Relaxed structures from a DFT study of these cases:
- off-center Cl on Al's site in CuAl2 (I4/mcm)
- interstitial Cl in CuAl2 (I4/mcm)
- off-center Cl on Cu's site in CuAl2 (I4/mcm)
- Cl at a vacancy of Al near Al on Cu's site in CuAl2 (I4/mcm)

They can include metastable forms and reference structures, such as a clean host or a free molecule. Learned potentials proposed many of the starting structures, and made any amorphous part.

A periodic cell (Al128ClCu63), relaxed in r2SCAN:
192
Lattice="-12.0028 0 -9.6007 0 12.0028 -9.6007 12.0028 0 -9.6007" pbc="T T T"
Al 0.95 9.963 -26.409
Al 0.952 8.052 -23.995
Al -0.959 9.967 -24.014
Al -3.943 11.046 -24.002
Al 2.032 11.048 -24.013
Cu 0.002 6.006 -22.8
Cu -2.989 8.996 -22.804
Cu 2.997 9.01 -22.797
Cu 0 11.998 -22.811
Cu 5.976 11.998 -22.801
Al 2.035 6.971 -21.6
Al -0.954 8.041 -21.603
Al 5.029 8.04 -21.596
Al -5.016 9.945 -21.6
Al 0.952 9.96 -21.605
Al 6.938 9.957 -21.6
Al -2.043 11.046 -21.609
Al 3.941 11.05 -21.595
Al -7.795 10.788 -21.545
Cu 0.006 5.996 -20.402
Cu -2.997 8.995 -20.405
Cu 2.991 9.009 -20.401
Cu -0.005 11.997 -20.412
Cu 5.985 12.001 -20.403
Al 1.014 2.162 -19.155
Al -0.969 3.964 -19.207
Al -3.951 5.045 -19.202
Al 2.056 5.063 -19.183
Al -2.046 6.95 -19.204
Al 3.961 6.977 -19.189
Al -5.023 8.016 -19.2
Al 0.95 8.043 -19.208
Al 6.936 8.053 -19.185
Al -0.97 9.96 -19.216
Al 5.025 9.968 -19.193
Al -3.957 11.042 -19.195
Al 8.012 11.025 -19.196
Al 2.036 11.053 -19.204
Al -6.918 9.92 -19.11
Al -9.848 11.011 -19.12
Cu 0.001 0.006 -18.058
Cu -2.999 3.006 -18.009
Cu 3.031 3.029 -17.979
Cu -6.003 5.996 -18
Cu -0.002 5.995 -18.005
Cu 6.002 6.016 -17.99
Cu -8.996 8.966 -17.973
Cu -3.008 8.997 -18.008
Cu 2.99 9.009 -18.003
Cu 8.982 8.995 -17.992
Al 0.898 9.919 -16.901
Al 2.035 0.973 -16.793
Al -0.949 2.039 -16.822
Al 5.043 2.042 -16.787
Al -5.017 3.979 -16.808
Al 0.964 3.957 -16.789
Al 6.938 3.962 -16.809
Al -2.048 5.046 -16.811
Al 3.956 5.06 -16.782
Al -9.956 6.948 -16.781
Al -3.961 6.949 -16.81
Al 2.038 6.957 -16.81
Al 8.036 6.962 -16.79
Al -6.955 8.039 -16.787
Al -0.989 8.013 -16.811
Al 5.036 8.052 -16.795
Al 11.044 8.059 -16.801
Al -5.052 9.957 -16.804
Al 6.949 9.963 -16.793
Al -2.058 11.039 -16.808
Al 9.96 11.048 -16.811
Al -8.058 11.053 -16.795
Al 3.932 11.066 -16.807
Cu -0.005 0.001 -15.62
Cu -2.986 3 -15.61
Cu 3.002 3.007 -15.585
Cu -6 6.006 -15.605
Cu -0.003 5.986 -15.605
Cu 5.996 6.002 -15.595
Cu -9.008 9.008 -15.588
Cu -3.025 8.987 -15.613
Cu 2.996 9.008 -15.605
Cu 9.001 9.007 -15.6
Cu -6.023 11.995 -15.595
Cu 5.998 12 -15.604
Al -2.034 0.953 -14.415
Al 3.939 0.955 -14.4
Al 0.961 2.033 -14.403
Al 6.932 2.036 -14.41
Al -4.991 2.058 -14.399
Al -0.949 3.944 -14.405
Al -6.916 3.991 -14.407
Al 5.035 3.962 -14.394
Al -3.954 5.039 -14.404
Al 2.044 5.036 -14.392
Al -9.974 5.086 -14.429
Al 8.038 5.057 -14.405
Al -2.056 6.934 -14.412
Al 3.957 6.943 -14.401
Al -8.04 6.968 -14.397
Al 9.953 6.961 -14.4
Al -5.062 8.035 -14.409
Al 0.939 7.988 -14.4
Al 6.969 8.035 -14.398
Al -1.013 9.891 -14.414
Al 5.08 9.923 -14.424
Al -6.966 9.953 -14.398
Al 1.689 10.714 -14.436
Al -3.997 11.018 -14.408
Cu -5.958 0.003 -13.191
Cu -2.978 2.996 -13.201
Cu 2.998 2.994 -13.194
Cu 8.959 3.004 -13.22
Cu -8.967 3.151 -13.193
Cu -6 6.008 -13.196
Cu -0.005 5.971 -13.197
Cu 6.003 5.991 -13.198
Cu -3.044 8.96 -13.209
Cu 3.007 8.954 -13.197
Cu -0.226 11.948 -13.213
Al -3.94 0.962 -11.99
Al 2.038 0.955 -12.004
Al 8.015 0.966 -12.009
Al -0.951 2.032 -12.005
Al 5.036 2.038 -11.999
Al 0.961 3.946 -11.994
Al -11.012 3.961 -11.988
Al -4.985 4.005 -11.989
Al 6.948 3.951 -12.006
Al -2.043 5.036 -12.002
Al 3.958 5.035 -11.995
Al 9.961 5.042 -11.999
Al -8.024 5.103 -11.961
Al -3.963 6.934 -11.997
Al 2.039 6.924 -11.989
Al 8.054 6.947 -12.004
Al -1.036 7.967 -11.996
Al 5.069 8.014 -11.994
Al 0.898 9.752 -11.961
Al -2.181 10.982 -11.994
Al -6.862 2.142 -11.913
Cu -6.001 0.006 -10.787
Cu -8.953 3.049 -10.788
Cu -2.978 2.999 -10.795
Cu 3.001 2.997 -10.801
Cu 9.003 2.992 -10.813
Cu -5.992 6.025 -10.784
Cu -0.003 5.979 -10.789
Cu 6.009 5.987 -10.798
Cu -3.046 8.966 -10.789
Cu 3.012 8.973 -10.782
Al -2.048 0.949 -9.612
Al -8.044 0.987 -9.582
Al 3.943 0.954 -9.6
Al 9.884 0.953 -9.583
Al -5.032 2.041 -9.594
Al 0.961 2.032 -9.607
Al 6.955 2.041 -9.609
Al -0.948 3.945 -9.594
Al -6.932 3.979 -9.572
Al 5.038 3.96 -9.606
Al -3.958 5.045 -9.594
Al 2.043 5.036 -9.602
Al -2.05 6.946 -9.587
Al 3.962 6.935 -9.587
Al 0.962 8.025 -9.581
Al -1.001 9.901 -9.586
Cu -6 0.006 -8.388
Cu -0.015 0.003 -8.411
Cu 5.991 0.001 -8.402
Cu -3.003 3.002 -8.405
Cu 2.99 3.002 -8.401
Cu -0.004 5.996 -8.394
Al 5.078 2.092 -7.301
Al -3.968 0.949 -7.199
Al 2.03 0.956 -7.197
Al 8.048 0.954 -7.207
Al -0.978 2.045 -7.218
Al 0.947 3.966 -7.212
Al 3.956 5.039 -7.198
Al -2.068 5.062 -7.215
Cu -0.023 0.013 -6.002
Cu -3.041 3.013 -6.021
Cu 2.974 3.003 -5.991
Cu -0.015 6.024 -6.005
Al -2.134 0.958 -4.857
Al 0.809 2.171 -4.907
Al 4.3 1.3 -4.839
Al -1.055 4.043 -4.82
Cl 2.668 0.343 -3.394
Al -0.988 2.118 -2.494
Al 0.09 0.026 -1.263

A periodic cell (Al128ClCu63), relaxed in r2SCAN:
192
Lattice="-12.0028 0 -9.6007 0 12.0028 -9.6007 12.0028 0 -9.6007" pbc="T T T"
Al 0.891 9.901 -26.291
Al 0.945 8.037 -23.989
Al -0.969 9.963 -24.002
Al -3.96 11.047 -24.009
Al 2.034 11.052 -24.006
Cu 0.006 5.986 -22.8
Cu -2.996 8.996 -22.805
Cu 2.989 9.01 -22.797
Cu -0.006 11.996 -22.804
Al 2.034 6.973 -21.598
Al -0.956 8.04 -21.603
Al 5.028 8.042 -21.604
Al -5.018 9.946 -21.609
Al 0.95 9.96 -21.602
Al 6.937 9.957 -21.609
Al -2.046 11.046 -21.605
Al 3.937 11.051 -21.603
Cu 0.002 6.012 -20.402
Cu -2.994 8.994 -20.406
Cu 2.994 9.012 -20.4
Cu -0.003 11.999 -20.403
Cu 5.974 11.997 -20.401
Al -1.071 4.063 -19.199
Al -3.961 5.049 -19.205
Al 2.035 5.107 -19.155
Al -2.052 6.96 -19.205
Al 3.967 6.982 -19.196
Al -5.035 8.026 -19.205
Al 6.939 8.043 -19.197
Al 0.952 8.056 -19.202
Al -6.921 9.916 -19.176
Al -0.965 9.964 -19.203
Al 5.031 9.959 -19.195
Al -3.947 11.042 -19.202
Al 7.992 11.007 -19.199
Al 2.03 11.051 -19.196
Al -10.231 10.654 -19.118
Al 0.856 2.293 -19.021
Cu 0.001 0.026 -18.059
Cu -3.039 3.015 -17.995
Cu 3.008 3.026 -17.981
Cu -6.005 5.992 -18.003
Cu -0.016 6.03 -17.991
Cu 6.005 6.019 -17.993
Cu -8.985 8.956 -17.981
Cu -3.005 9 -18.008
Cu 2.99 9.018 -18.005
Cu 8.975 8.988 -17.994
Cu -6.008 11.997 -17.996
Cu -0.014 12.001 -18.002
Cu 5.974 12.001 -18.003
Al 2.049 0.962 -16.795
Al -0.97 2.049 -16.8
Al -5.068 3.95 -16.8
Al 0.958 3.983 -16.757
Al -2.067 5.064 -16.79
Al 3.957 5.062 -16.786
Al -3.969 6.958 -16.811
Al 2.042 6.966 -16.809
Al 8.043 6.952 -16.792
Al -6.955 8.039 -16.797
Al 11.009 8.003 -16.79
Al -0.964 8.061 -16.801
Al 5.038 8.051 -16.805
Al -5.053 9.96 -16.811
Al 0.948 9.968 -16.797
Al 6.946 9.96 -16.8
Al -2.056 11.041 -16.808
Al 9.955 11.045 -16.819
Al -8.072 11.053 -16.795
Al 3.924 11.069 -16.793
Al 5.088 2.097 -16.682
Cu -0.009 0.004 -15.617
Cu -3 3 -15.609
Cu 2.999 3.012 -15.578
Cu -6.004 6.001 -15.608
Cu -0.006 6.003 -15.602
Cu 5.999 6.002 -15.598
Cu -9.013 8.999 -15.591
Cu -3.019 8.993 -15.613
Cu 2.99 9.001 -15.615
Cu 8.992 9.003 -15.6
Cu -6.017 11.999 -15.598
Cu -0.024 12.001 -15.596
Al 5.074 9.926 -14.49
Al -2.043 0.947 -14.409
Al 3.938 0.955 -14.392
Al -5.032 2.042 -14.412
Al 0.964 2.03 -14.396
Al 6.951 2.036 -14.401
Al -0.946 3.943 -14.411
Al -6.945 3.97 -14.418
Al 5.04 3.966 -14.382
Al -3.96 5.04 -14.413
Al 2.048 5.047 -14.381
Al 8.049 5.05 -14.409
Al -9.948 5.051 -14.407
Al -2.054 6.943 -14.415
Al -8.045 6.969 -14.405
Al 3.958 6.955 -14.41
Al 9.957 6.951 -14.4
Al -5.067 8.046 -14.419
Al 0.953 8.03 -14.415
Al 6.976 8.023 -14.402
Al -0.989 9.927 -14.418
Al -6.978 9.963 -14.404
Al -3.992 11.028 -14.412
Al 2.022 11.057 -14.41
Cu -6.008 0.009 -13.213
Cu 5.978 -0.001 -13.199
Cu -8.953 3.046 -13.19
Cu -2.978 2.996 -13.217
Cu 3 3 -13.185
Cu 8.981 2.999 -13.219
Cu -5.993 6.022 -13.215
Cu -0.007 5.975 -13.209
Cu 6.003 5.994 -13.201
Cu -3.047 8.959 -13.221
Cu 3.001 8.996 -13.218
Cu -0.088 11.939 -13.198
Al -6.858 2.145 -12.081
Al 11.026 2.136 -12.082
Al 0.898 9.807 -12.092
Al -3.944 0.962 -12.016
Al 2.034 0.956 -11.998
Al 8.016 0.959 -12.005
Al -0.952 2.031 -12.008
Al 5.034 2.039 -11.993
Al 0.958 3.947 -11.997
Al 6.95 3.948 -12.006
Al -11 3.97 -11.989
Al -4.982 4.008 -12.014
Al -2.044 5.036 -12.004
Al 3.955 5.037 -11.991
Al 9.96 5.041 -12.025
Al -8.022 5.109 -12.033
Al -3.962 6.933 -12.009
Al 2.034 6.93 -12.012
Al 8.053 6.945 -12.001
Al -1.018 7.985 -12.013
Al 5.069 8.013 -12.006
Al 4.208 10.784 -12.05
Al -2.179 10.978 -12.042
Cl -9.313 0.358 -10.998
Cu -5.963 0.002 -10.807
Cu -2.979 2.997 -10.809
Cu 2.995 2.993 -10.791
Cu 8.987 2.991 -10.812
Cu -8.952 3.171 -10.785
Cu -5.997 6.014 -10.803
Cu -0.006 5.978 -10.803
Cu 6.008 5.981 -10.801
Cu 3.014 8.935 -10.805
Cu -3.043 8.963 -10.803
Al -2.043 0.954 -9.603
Al 3.939 0.956 -9.592
Al 9.821 0.959 -9.551
Al 0.954 2.035 -9.601
Al 6.937 2.035 -9.605
Al -4.989 2.056 -9.609
Al -0.954 3.947 -9.598
Al -6.9 4.002 -9.582
Al 5.033 3.952 -9.595
Al -3.952 5.044 -9.601
Al 2.036 5.029 -9.593
Al -2.053 6.937 -9.597
Al 3.962 6.921 -9.6
Al 0.948 7.973 -9.596
Al -1.012 9.863 -9.588
Al -7.696 1.316 -9.543
Cu -2.99 2.999 -8.401
Cu 2.99 2.998 -8.394
Cu -0.006 5.979 -8.39
Al 8.031 0.947 -7.205
Al -3.959 0.952 -7.197
Al 2.008 0.977 -7.192
Al -0.957 2.035 -7.195
Al 5.023 2.04 -7.194
Al 0.953 3.941 -7.19
Al -5.014 3.987 -7.199
Al -2.05 5.04 -7.191
Al 3.956 5.036 -7.203
Al 2.039 6.931 -7.175
Cu 5.993 0.007 -6.01
Cu -2.996 2.996 -6.004
Cu 2.989 3.007 -5.988
Cu -0.007 5.98 -5.989
Al -2.082 0.931 -4.817
Al 3.936 0.965 -4.805
Al -0.925 3.916 -4.814
Al 1.025 1.962 -4.678
Al -0.038 0.04 -1.252
